We ran DFT (r2SCAN) on ZnCdHg3STe4 in Cm, monoclinic (remark: doubtful: the cell and its end members may not have kept one structure) and found that its energy of mixing from Cd2Hg3STe4 and Zn2Hg3STe4 in the R3m structure is -2.419 meV/atom.